According to RPBE//r2SCAN+rVV10, the etch step (*O)2SiF2 + CHF3(g) → (*O)SiF3 + *OCHF2 (CHF3 breaking the Si-O back bond; once the site has reacted with 1 HF) on a-SiO<sub>2</sub> with 4.1 F atoms/nm² (at the Si that starts bonded to F at 1.56, F at 1.57, O at 1.60 and O at 1.60 Å, whose 1.60 Å bond breaks, 1.45 nm² cell) (remark: r2SCAN+rVV10 missed its lab check on barriers; one patch of a glass that a learned potential made; one site of one small amorphous model; the surface is metastable, as it has a lower form) has a barrier height ΔE‡ above the adsorbed pre-reaction complex of 2.80 eV, a TS energy relative to isolated reactants of 3.03 eV, a reverse activation energy of 2.79 eV and an overall E<sub>a</sub> (max. rise from any state to a later state) of 3.03 eV.